[ωB97X-D3(BJ)] first-order saddle point on the gas-phase protolysis pathway from SiCl₃OH + H₂O to SiCl₂(OH)₂ + HCl, along the singlet reaction coordinate: length of the breaking Si–Cl bond = 2.57 Å, order of the breaking silicon-chlorine bond from Mayer analysis = 0.52, length of the breaking H–O bond = 1.04 Å, order of the breaking hydrogen-oxygen bond from Mayer analysis = 0.70, Si···O separation in the nascent bond = 1.79 Å, MBO of the forming Si–O bond = 0.82
[ωB97X-D3(BJ)] transition state of the gas-phase ligand exchange Ni(tmeda)Cl2 + SiH(CH3)3 → NiH(tmeda)Cl + SiCl(CH3)3, triplet path; tmeda: tetramethylethylenediamine: Si···Cl separation in the nascent bond = 2.37 Å, MBO of the forming Si–Cl bond = 0.64
[ωB97X-D3(BJ)] gas-phase conversion of SiHClI₂ to SiCl₂I₂ via protonolysis by HCl with release of H₂: length of the newly formed Si–Cl bond in the first product = 2.03 Å, Mayer bond order (MBO) of the newly formed Si–Cl bond in the first product = 1.25, q_Hirshfeld(Si) in product 1 = 0.24 e, newly formed H–H bond length in the second product = 0.76 Å, H–H Mayer bond order (newly formed bond, second product) = 1.00
[ωB97X-D3(BJ)] gas-phase conversion of Si(OCH₃)₄ to SiCl(OCH₃)₃ via protonolysis by HCl with release of CH₃OH: length of the newly formed Si–Cl bond in the first product = 2.06 Å, Mayer bond order (MBO) of the newly formed Si–Cl bond in the first product = 1.11, q_Hirshfeld(Si) in product 1 = 0.51 e, r_H–O (new bond in product 2) = 0.96 Å, BO_Mayer(H–O) of the new bond in product 2 = 0.98